ordered ReW0.5Mo0.5Te4 in Pm was studied in PET-OMat-S (machine-learned potential) (remark: doubtful: it includes the strain energy of another functional's geometry), where its ΔH_f equals -0.1 eV atom⁻¹.

A sheet of Si6As5P was studied in PBE+D3(BJ) (remark: doubtful: it includes the strain energy of another functional's geometry), where its ΔH_f equals 0.0 eV atom⁻¹.

VTaTi2ZrN5 in Imm2 was studied in DFT-PBE, where its ΔH_f equals -1.4 eV atom⁻¹.

NbTi5C3N3 in Cm was studied in DFT-PBEsol, where its ΔH_f equals -1.4 eV atom⁻¹.

Within WC, Sn3MgO4 in P21/m is found to have a ΔH_f of -1.6 eV atom⁻¹.

Within DFT (LDA), AuCu2Ni in P2/m is found to have a ΔH_f of 0.0 eV atom⁻¹.

Within SCAN, ilmenite-type ZnSiO3 in R-3 (remark: doubtful: it includes the strain energy of another functional's geometry) is found to have a ΔH_f of -2.4 eV atom⁻¹. In experiments on ZnSiO3 (phase not stated), the formation enthalpy is -1260 kJ/mol (298 K).

Within DFT-r2SCAN, ReNa5O6 in C2/m is found to have a ΔH_f of -1.9 eV atom⁻¹.